Calculated properties

[r2SCAN-D4/SMD//B3LYP-D4] cleavage of the Ge-H bond in GeH(GeH₃)₂-H (Ge cluster model) by aqueous HF₂⁻, no further explicit waters, etchant at 1 mol/L, direct path with no adduct (remark: this method missed its lab check; the change with temperature is unreliable; with so few waters the separated reactants lie too high, so the etchant seems too reactive; ωB97M-V's barriers for Ge and SiGe are far above those from measured etch rates): log10 of the per-bond transition state theory rate in s⁻¹ at 80 °C in 1 M etchant = -4.5
[ωB97M-V/C-PCM//B3LYP-D4] breaking of the Ga-Sb bond in a cluster model of GaSb, Ga(OH)₂(H₂O)-SbH₂, on reaction with HF in the aqueous phase, pathway with the entering group first bound to the metal, at 1 M etchant with 3 more explicit waters (remark: this method missed its lab check; the change with temperature is unreliable; the metal has fewer neighbors than in many solids, so may react far more easily than its film; the metal may hold too few waters; ωB97M-V's barriers on metals are below measured ones): log10 of the per-bond transition state theory rate in s⁻¹ at 80 °C in 1 M etchant = -4.2
[ωB97M-V/C-PCM//B3LYP-D4] acetic acid attack in water that cleaves the Si–O bond of a Si(OH)₃-OSiH₃ cluster used to model SiO₂, 1 M etchant, 3 more waters treated explicitly, associative channel (remark: this method missed its lab check; the change with temperature is unreliable): log10 of the per-bond transition state theory rate in s⁻¹ at 80 °C in 1 M etchant = -2.0
[ωB97M-V/C-PCM//B3LYP-D4] the aqueous cleavage of the Ti-N bond of Ti(OH)3-NH2 (a cluster model of the oxidised surface of a nitride of Ti) by HF, 3 further explicit waters, etchant at 1 mol/L, a path on which the metal first binds the new group (remark: this method missed its lab check; the change with temperature is unreliable; the metal has fewer neighbors than in many solids, so may react far more easily than its film; the metal may hold too few waters; ωB97M-V's barriers on metals are below measured ones): log10 of the per-bond transition state theory rate in s⁻¹ at 80 °C in 1 M etchant = 8.6
[r2SCAN-D4/SMD//B3LYP-D4] acid hydrolysis of the In–N bond in the InN cluster model InCl₂(H₂O)-NH₂ by aqueous H₃O⁺, extra explicit H2O: 3, etchant: 1 mol/L, reaction type: hydrolysis (remark: this method missed its lab check; the change with temperature is unreliable; the metal has fewer neighbors than in many solids, so may react far more easily than its film; the metal may hold too few waters; ωB97M-V's barriers on metals are below measured ones): log10 of the per-bond transition state theory rate in s⁻¹ at 80 °C in 1 M etchant = 3.9, log10 of the per-bond transition state theory rate in s⁻¹ at 160 °C in 1 M etchant = 5.5
[ωB97M-V/C-PCM//B3LYP-D4] aqueous cleavage of the Hf-O bond of Hf(OH)3-OY(OH)2(H2O) (a cluster model of doped or mixed HfO2) by HF with H3O⁺, 1 M pre-complexed etchant, +3 explicit H2O, new metal-ligand bond forms first (remark: this method missed its lab check; the change with temperature is unreliable; the metal has fewer neighbors than in many solids, so may react far more easily than its film; the metal may hold too few waters; ωB97M-V's barriers on metals are below measured ones; forms with a further bridge, which can be much lower, were left out): common logarithm of the transition-state theory (TST) rate per bond per second with 1 molar pre-associated etchant at 80 °C = 2.3
[r2SCAN-D4/SMD//B3LYP-D4] aqueous cleavage of the Si-H bond of Si(SiH3)3-H (a cluster model of silicon) by HF with H3O⁺, 3 more waters included explicitly, 1 mol dm⁻³ etchant with its components already associated, proceeds directly with no adduct (remark: this method missed its lab check; the change with temperature is unreliable): common logarithm of the transition-state theory (TST) rate per bond per second with 1 molar pre-associated etchant at 80 °C = -4.2
[LC-ωPBE-D3(BJ)/SMD//B3LYP-D4] the aqueous cleavage of the Si-O bond of SiH3-OSiH3 (a cluster model of hydrogen silsesquioxane) by water (helped by H3PO4), 3 further explicit waters, etchant at 1 mol/L, direct path with no adduct (remark: this method missed its lab check; the change with temperature is unreliable): log10 of the per-bond transition state theory rate in s⁻¹ at 80 °C in 1 M etchant = 0.8, log10 of the per-bond transition state theory rate in s⁻¹ at 160 °C in 1 M etchant = 1.4
[LC-ωPBE-D3(BJ)/SMD//B3LYP-D4] Si–Cl cleavage step in the wet etching of SiO₂ containing residual Cl by aqueous HF₂⁻ (cluster model Si(OSiH₃)₂(OH)-Cl), 3 extra explicit H2O, [etchant] = 1 M, direct route, no adduct (remark: this method missed its lab check; the change with temperature is unreliable): log10 of the per-bond transition state theory rate in s⁻¹ at 80 °C in 1 M etchant = 4.5
[PBE0-D3(BJ)/SMD//B3LYP-D4] Si–Si acid hydrolysis of Si(SiH₃)(OH)₂-SiH₃ (silicon cluster model, aqueous, with H₃O⁺), 3 extra explicit H2O, [etchant] = 1 M, direct route, no adduct (remark: this method missed its lab check; the change with temperature is unreliable; probably too high, as the hydronium must stay beside the bond): log10 of the per-bond transition state theory rate in s⁻¹ at 80 °C in 1 M etchant = -8.9, log10 of the per-bond transition state theory rate in s⁻¹ at 160 °C in 1 M etchant = -6.8
[PBE0-D3(BJ)/SMD//B3LYP-D4] aqueous cleavage of the Si-O bond of Si(CH3)3-OSiH3 (a cluster model of a low-k organosilicate) by acetic acid, 1 M etchant, 3 more waters treated explicitly, associative channel (remark: this method missed its lab check; the change with temperature is unreliable): log10 of the per-bond transition state theory rate in s⁻¹ at 80 °C in 1 M etchant = -6.3
[ωB97M-V/C-PCM//B3LYP-D4] the aqueous cleavage of the Si-O bond of Si(CH3)3-OSiH3 (a cluster model of a low-k organosilicate) by H2SO4, 3 further explicit waters, etchant at 1 mol/L, its parts already together, direct path with no adduct (remark: this method missed its lab check; the change with temperature is unreliable): common logarithm of the transition-state theory (TST) rate per bond per second with 1 molar pre-associated etchant at 80 °C = -1.1, common logarithm of the transition-state theory (TST) rate per bond per second with 1 molar pre-associated etchant at 160 °C = 0.0
[r2SCAN-D4/SMD//B3LYP-D4] Si–Si bond breaking by H₃PO₄ attack on SiH(SiH₃)(OH)-SiH₃ in water (cluster model for Si), 3 extra explicit H2O, [etchant] = 1 M, direct route, no adduct (remark: this method missed its lab check; the change with temperature is unreliable): log10 of the per-bond transition state theory rate in s⁻¹ at 80 °C in 1 M etchant = -4.6, log10 of the per-bond transition state theory rate in s⁻¹ at 160 °C in 1 M etchant = -3.4
[ωB97M-V/C-PCM//B3LYP-D4] aqueous cleavage of the Si-N bond of SiF3-N(SiH3)2 (a cluster model of silicon nitride) by NH2OH (by its O), 1 M etchant, 3 more waters treated explicitly, associative channel (remark: this method missed its lab check; the change with temperature is unreliable; ωB97M-V's Si-N barriers are far below those from measured etch rates): log10 of the per-bond transition state theory rate in s⁻¹ at 80 °C in 1 M etchant = 4.2
[PBE0-D3(BJ)/SMD//B3LYP-D4] Si–Ge bond oxidation in SiH₂(OH)-Ge(SiH₃)₃ (SiGe model cluster) by aqueous HO₂⁻, 3 extra explicit H2O, [etchant] = 1 M, multistep oxidation pathway (remark: this method missed its lab check; the change with temperature is unreliable; ωB97M-V's barriers for Ge and SiGe are far above those from measured etch rates): log10 of the per-bond transition state theory rate in s⁻¹ at 80 °C in 1 M etchant = 6.7
[PBE0-D3(BJ)/SMD//B3LYP-D4] the aqueous cleavage of the Ti-O bond of Ti(OH)3-OTi(OH)3 (a cluster model of TiO2) by HF2⁻ with NH4⁺, 3 further explicit waters, etchant at 1 mol/L, its parts already together, a path on which the metal first binds the new group (remark: this method missed its lab check; the change with temperature is unreliable; the metal has fewer neighbors than in many solids, so may react far more easily than its film; the metal may hold too few waters; ωB97M-V's barriers on metals are below measured ones; forms with a further bridge, which can be much lower, were left out): common logarithm of the transition-state theory (TST) rate per bond per second with 1 molar pre-associated etchant at 80 °C = 4.7